HSE gives C on O's site with added H near the interface of amorphous Al2O3 on β-Ga2O3(-201) (depth 3.4 Å in β-Ga2O3 (from interface 1)) (remark: one site in one model; not checked against measurements) a binding energy (positive if bound) relative to interstitial H 4.3 Å into the β-Ga2O3 (Fermi level at the CBM of β-Ga2O3) of 2.80 eV.

r²SCAN predicts that an O atom (bonded to 3 In; 2.69 Å from the defect) at interstitial H (charge -1; as H on metal; nearest metals In at 1.9 Å, In at 2.0 Å, In at 2.9 Å, In at 3.3 Å and In at 3.4 Å) in In2O3 with an amorphous structure (remark: such values missed their lab check; a learned potential made the glass; the structure isn't a minimum in HSE06; usually not the lowest form at this charge) has a ¹⁷O quadrupole coupling constant (C_Q) of 5.42 MHz and an asymmetry η_Q of the quadrupole coupling tensor of 0.40.

LC-ωPBE-D3(BJ)/SMD//B3LYP-D4 predicts that the aqueous cleavage of the Ge-Si bond of GeH(OH)2-SiH3 (a cluster model of SiGe) by HF2⁻ with NH4⁺ (3 further explicit waters, etchant at 1 mol/L, its parts already together, associative path) (remark: this method missed its lab check; ωB97M-V's barriers for Ge and SiGe are far above those from measured etch rates) has a Gibbs free energy of activation ΔG‡ at 25 °C for the greatest climb from the reactants or any previously reached minimum of 168.1 kJ mol⁻¹ and a log10 of the pseudo-first-order Eyring rate constant per bond in s⁻¹ at 25 °C and 1 mol/L preassociated etchant of -16.7.

r²SCAN predicts that the O_N-V_N complex in beta-silicon nitride (first N site 3-coordinate by Si, mean 1.73 Å, second N site 3-coordinate by Si, mean 1.74 Å, spin-only moments 0 μB (charge +2) and 1 μB (charge +1), charge +2 in a higher-lying local minimum) (remark: one charge is never the lowest (negative U); the pair isn't bound at some charges; such values missed their lab check) has an energy released on relaxing charge state +2 from the equilibrium geometry of charge state +1 to its own of 1.29 eV, a Huang–Rhys factor on the q = +2 potential energy surface, starting from the q = +1 structure of 31, an effective mode energy in charge state +2, one-dimensional +2/+1 configuration coordinate of 37 meV, an energy released on relaxing charge state +1 from the equilibrium geometry of charge state +2 to its own of 1.56 eV, a Huang–Rhys factor on the q = +1 potential energy surface, starting from the q = +2 structure of 34 and an effective mode energy in charge state +1, one-dimensional +2/+1 configuration coordinate of 42 meV.

r²SCAN gives the C_B-Si_B complex in h-boron nitride (charge state +1, C1 symmetry, experimental lattice parameters) a ⟨d(C–N)⟩ over 3 N neighbors of the defect C of 1.363 Å and a net integrated spin magnetization of 1 Bohr magnetons.

r²SCAN predicts that an O atom (bonded to 2 Ga and 1 Zn; 3.28 Å from the defect) at an O vacancy (charge +2; the missing O was bonded to 3 In and 1 Ga; nearest metals In at 2.4 Å, In at 2.4 Å, In at 2.5 Å, Ga at 2.6 Å and Ga at 2.6 Å) in amorphous In-Ga-Zn oxide (In:Ga:Zn = 2:3:1) (remark: not checked against measurements; a learned potential made the glass; includes a lasting rearrangement of the glass; without the cell's charged background, about 0.2 eV higher per unit of positive charge; with the core hole its sign may differ) has an initial-state O 1s core-level binding energy shift relative to the O average in the defect-free film of -0.20 eV and an initial-state O 1s core-level shift (CLS) from the same atom's binding energy in the pristine structure of -0.01 eV.

LAK ΔSCF on r²SCAN geometries predicts that an O atom (neighbours Ga at 1.93 Å (which has 3 O), Ga at 1.97 Å (4 O), Zn at 2.10 Å (5 O), In at 2.27 Å (5 O); 2.87 Å from the defect) at an O vacancy (charge 0; the missing O was bonded to 2 Ga and 1 Zn; nearest metals Ga at 1.5 Å, Ga at 1.5 Å, Zn at 2.0 Å, Ga at 2.9 Å and Zn at 3.5 Å) in amorphous In-Ga-Zn-O (In:Ga:Zn = 1:3:2) (remark: not checked against measurements; a learned potential made the glass) has an O 1s XPS binding energy shift vs. the mean over O atoms in the defect-free film of 0.27 eV.

r²SCAN + transition-state theory with a kT/h prefactor predicts that an O vacancy near the interface of SiO2 on Si0.75Ge0.25(001) strained to Si (0.9 Å into the Si0.75Ge0.25 from interface 1, total charge 0, reaction: among the atoms of Si-Si + NH3, a step that breaks N-H and forms Si-H) (remark: one path at one site in one model; a more direct path may be much lower; not checked against measurements) has a base-10 logarithm of the zero-point-corrected forward rate in s⁻¹ at 125 °C of 9.6, a base-10 logarithm of the zero-point-corrected forward rate in s⁻¹ at 400 °C of 11.2, a log10 k_−1 (k_−1 in s⁻¹, reverse step, ZPE-corrected) at 125 °C of 2.7 and a log10 k_−1 (k_−1 in s⁻¹, reverse step, ZPE-corrected) at 400 °C of 7.1.

transition-state theory on HSE06-D3(BJ)//r²SCAN+rVV10 gives the reaction SiH4 → SiH3* + H* (dissociative adsorption) on bare α-Al2O3(0001) (1.37 nm² supercell) (remark: r2SCAN+rVV10 missed its lab check on barriers; other bonds change too) a decadic logarithm of the rate of passage over the barrier (s⁻¹ per empty site) starting from gas at 1 Torr and 200 °C of 4.6, a decadic logarithm of the rate of passage over the barrier (s⁻¹ per empty site) starting from gas at 1 Torr and 300 °C of 4.2, a decadic logarithm of the rate of passage over the barrier (s⁻¹ per empty site) starting from gas at 1 Torr and 400 °C of 3.9, a base-10 logarithm of the forward reaction rate constant (s⁻¹) from the adsorbed complex at 100 °C of 7.4, a base-10 logarithm of the forward reaction rate constant (s⁻¹) from the adsorbed complex at 200 °C of 8.2 and a base-10 logarithm of the forward reaction rate constant (s⁻¹) from the adsorbed complex at 300 °C of 8.8.

PBEsol ΔSCF on r²SCAN+rVV10 geometries predicts that a C atom (bonded to 3 H and C; one of 4 alike) of intact adsorbed Hf(NEtMe)4 on Si(100)-(2×1), with one OH and one H on each dimer, and every OH on the same side of the row (coverage 0.42 per nm²) (remark: not checked against measurements; the surface is metastable, as it has a lower form; at best metastable, as a reacted form is lower) has a BE(C 1s) − BE(C 1s of C bonded to 3 H and one C in Hf(NEtMe)4 gas) of -0.63 eV.

GGA-PBEsol predicts that N diffusion along the Σ13 (431)[-111] STGB in bcc Mo (remark: the same calculation in r2SCAN missed its lab check) has an energy barrier for interstitial nitrogen migration parallel to [-111] of 0.92 eV and an energy barrier for interstitial nitrogen migration parallel to [2-57] of 1.36 eV.

r²SCAN on r²SCAN+rVV10 geometries gives an N atom (bonded to 3 H, and to Hf of the surface; donating an H bond to O) of intact adsorbed NH3 on monoclinic HfO2 with a fluorinated (001) face carrying bridging fluorine at an areal density of 7.6 nm⁻² (surface coverage 0.95 nm⁻²) (remark: one of several forms of this termination; the surface is metastable, as it has a lower form) a N Bader charge (ground state) of -1.30 e, a final-state Bader charge of N, including the core-hole charge of -1.32 e and a core-hole-induced increase in the adsorbate's Bader electron count (overestimates CT) of 0.17.

HSE06 + transition-state theory with a kT/h prefactor gives a C dangling bond back-bonded to three Si atoms near the interface of SiO2 on the polar faces of 4H-SiC (model 3) (0.7 Å into the 4H-SiC from interface 2, the C face, (000-1), of 4H-SiC against SiO2, total charge 0, reaction: C-H → bare C + H in a nearby bond) (remark: one path at one site in one model; the bonds that change differ from those named; this method missed its lab check) a base-10 logarithm of the zero-point-corrected forward rate in s⁻¹ at 125 °C of -32.4, a base-10 logarithm of the zero-point-corrected forward rate in s⁻¹ at 400 °C of -13.7, a log10 k_−1 (k_−1 in s⁻¹, reverse step, ZPE-corrected) at 125 °C of 10.4 and a log10 k_−1 (k_−1 in s⁻¹, reverse step, ZPE-corrected) at 400 °C of 11.6.

harmonic transition-state theory on rev-vdW-DF2 predicts that the reaction MoF5* → MoF4* + F* on Si-terminated tetragonal MoSi2(112) precovered with 14.5 F per nm² (1.24 nm² cell) (remark: this method missed its lab check on clean surfaces' barriers; the layer has a lower arrangement that the search missed; the surface itself rearranges; counts from the reactant's rearranged layer; the top may be too high, as its layer is in a higher form than the reactant's; may include a further rebuilding of the surface; may be too fast, as any rise to the separated fragments isn't counted) has a decadic logarithm of the reactive sticking coefficient at 300 °C in the absence of blocking by the layer of -15.2.

PBEsol ΔSCF on r²SCAN+rVV10 geometries gives a surface Pd atom (bonded to 9 Pd, and to C of the adsorbate; 0.1 Å above the adsorbate-free surface's top heavy atom; one of 2 alike) beside intact adsorbed Mo(CO)6 on Pd(111) (clean surface) (surface coverage 0.95 nm⁻²) (remark: its lab check passed, but had no case like this; at best metastable, as a reacted form is lower) a Pd 3d5/2 core-level binding energy (CLBE, Fermi-level reference, aligned to one measured peak) of 335.80 eV and a Pd 3d5/2 core-level shift with respect to the substrate line of 0.72 eV.

HSE gives Nb_Mg in periclase (magnesia) (charge +1, spin 1, about D4h symmetry, nucleus: O with 6 Mg at 2.08 to 2.11 Å, 4.7 Å from the atom with the most spin, mean of 8 alike) a ¹⁷O hyperfine coupling (A_xx + A_yy + A_zz)/3 of -0.41 MHz, an axial component of the ¹⁷O hyperfine tensor, (A∥ − A_iso)/2 of -0.15 MHz, a ¹⁷O NQCC of -0.05 MHz, a Voronoi atomic spin population ρ of 0.001 electrons and a net p-electron spin within the atom's projector augmented-wave sphere of 0.001 electrons.